DFT results

| Compound | Space group | Case | Method | Remark | ⁹¹Zr dipolar hyperfine term T (A∥ = a_iso + 2T) [MHz] |
|---|---|---|---|---|---|
| monoclinic ZrO₂ | No. 14 | Fᵢ-F_O associate, charge +1, spin 1/2, on the O site with 3 Zr at a mean 2.09 Å, about C1 symmetry, nucleus: Zr with 7 O at 2.05 to 2.27 Å, 3.53 Å from the atom with the most spin | r2SCAN on HSE06 geometries | the isotropic part lacks core polarization; in a test radical the isotropic part was over 25% off the all-electron value | -0.10 |
| HfZrO₄ | No. 7 | Y_Hf-Mg_Hf associate, polar orthorhombic phase, Hf and Zr in alternate (001) planes, charge 0, spin 1/2, about C1 symmetry, nucleus: Zr with 7 O at 2.06 to 2.27 Å, 2.1 Å from the atom with the most spin | DD-PBE0 on HSE06 geometries | a lower, rearranged state exists; the isotropic part lacks core polarization | -0.61 |